Calculated properties

Calculations on LaAu6Si2 (No. 123) (-1.6% biaxial strain in the (001) plane) with HSE06 (remark: doubtful) yield a ΔE vs. the undeformed cell of 1.286 meV atom⁻¹.
With PBEsol, we obtain for Zn3SnHg2S6 (P1) (remark: doubtful) a hole effective mass mh* harmonically averaged over directions of 1.323 m_e.
Calculations on Nb2ReS3Se3 (No. 8) with HSE06 (remark: doubtful: it includes the strain energy of another functional's geometry) yield an E_form of -0.94 eV per atom.
With r2SCAN, we obtain for FeAl5 (No. 189) a DOS within ~0.2 eV of EF of 0.344 states/eV per atom, a spin polarization near the Fermi level of 68.80 % and a largest atomic spin magnetic moment of 1.136 μB.
With r2SCAN+D3(BJ)-ATM, we obtain for ZnGaAsS (No. 160) (-1.6% biaxial strain in the (0001) plane) a ΔE vs. the undeformed cell of 5.898 meV atom⁻¹ and an avg. in-plane stress (+ = tension) of -2.884 GPa.
With RPA@r2SCAN, we obtain for LiNbIrAl (No. 216) (remark: doubtful: it includes the strain energy of another functional's geometry) an E_form of -0.69 eV per atom.
With HSE06, we obtain for AuAlO2 (No. 33) (on the lattice of AgAlO2) a mean nearest-neighbour distance of 1.866 angstrom and an average nearest-neighbor distance at the 4-coordinate Au site of 2.495 angstrom.
With r2SCAN, we obtain for V3SnO8 (No. 3) an average volume per atom of 10.3 Å3/atom.
Calculations on RbCuWO4 (I-4) (+3% biaxial strain in the (001) plane) with r2SCAN yield a computed energy gap of 1.78 eV.
Calculations on Ca3LaSe4 (No. 65) (-1.5% uniaxial strain along [010]) with r2SCAN yield a cell parameter a of 8.500 angstrom, a lattice constant b of 11.79 angstrom, a c-axis lattice parameter of 4.223 angstrom, a calculated density of 4.510 g/cm3, a mean nearest-neighbour distance of 2.939 angstrom and a d_min(La–first shell) of 2.987 angstrom.
Calculations on Ni5GaP (No. 123) (+0.8% biaxial strain in the (100) plane) with r2SCAN+rVV10 yield a DOS within ~0.2 eV of EF of 0.169 states/eV per atom, a ΔE vs. the undeformed cell of 1.404 meV atom⁻¹ and an avg. in-plane stress (+ = tension) of 2.450 GPa.
Calculations on CsNaBr2 (No. 129) (+1.5% biaxial strain in the (001) plane, other dimensions held) with r2SCAN yield a conduction-band effective mass of 0.38 m_e.
With PBEsol, we obtain for Ni5In (No. 65) (no spin) an average volume per atom of 11.7 Å3/atom.
With evGW@r2SCAN, we obtain for BaGe3O4 (No. 190) (+2.4% biaxial strain in the (10-10) plane) a computed energy gap of 3.86 eV.
Calculations on Mn2Fe3Pt2Co (No. 25) with PBEsol yield a calculated density of 11.79 g/cm3, a mean nearest-neighbour distance of 2.534 angstrom, a cell parameter a of 3.120 angstrom, a lattice constant b of 5.702 angstrom, a c-axis lattice parameter of 5.751 angstrom and an average nearest-neighbor distance at the 12-coordinate Co site of 2.658 angstrom.
With r2SCAN, we obtain for Co5CuP (P4/mmm) an average volume per atom of 11.3 Å3/atom.